A complex of a substitutional Ga impurity at the Ti site and a substitutional Ga impurity at the Ti site in rutile (titanium(IV) oxide) (charge -1, spin 1/2, about C2 symmetry, nucleus: Ti with 6 O at 1.82 to 2.16 Å, 2.16 Å from the atom with the most spin) was studied in DD-PBE0 on HSE06 geometries (remark: this charge is never the stable one), where its A_iso(⁴⁷Ti) equals 2.26 MHz, its axial component of the ⁴⁷Ti hyperfine tensor, (A∥ − a_iso)/2 equals -0.16 MHz, its ⁴⁷Ti QCC equals -12.4 MHz and its ∫(ρ↑ − ρ↓) dV over the atom's Voronoi cell equals -0.020 electrons.